gaseous La(NH2)(NEtMe)2⁻, doublet, anion of: amidobis(ethylmethylamido)lanthanum
functional: ωB97X-D3(BJ)
net Hirshfeld charge on the La atom: 0.19 e
stockholder (Hirshfeld) charge on the amido ligand: -0.38 e
least positive Hirshfeld charge on one ethylmethylamido ligand: -0.41 e
most positive Hirshfeld charge on one ethylmethylamido ligand: -0.40 e
Hirshfeld spin on La: 0.89
spin population of the amido fragment from Hirshfeld analysis: 0.01